We ran rSCAN on IrB2 (space group Pmmn) and found that its calculated VBM–CBM gap is 0.0 eV.
When monoclinic ScO₂ (scandium oxide) (space group C2/m) is calculated with r2SCAN (remark: without LO-TO splitting), the highest Γ-point phonon frequency is 964 cm^-1.
When Ca4Mg2Te5S (space group C2/m) is calculated with r2SCAN, the formation energy from the elements is -1.7 eV/atom.
We ran PBEsol on HSE06 bands with spin–orbit coupling on BaCaTe2 (space group R-3m) and found that its directionally averaged electron mobility at 300 K is 62.77 cm2/V·s, its mobility of electrons within the basal plane at T = 300 K is 62.22 cm2/V·s, its μe,∥c (300 K) is 63.88 cm2/V·s, its Tr(μh)/3 at T = 300 K is 52.32 cm2/V·s, its μh in the basal plane at 300 K is 47.03 cm2/V·s and its c-axis hole mobility at 300 K is 62.89 cm2/V·s.